Calculated properties

Crystal  Space group  Method  Mixing enthalpy with respect to P21/m CsKNa₂Te₂ and P21/m CsKNa₂Se₂ [meV/atom]
Cs₂K₂Na₄Te₃Se  Pm  PBEsol  9.563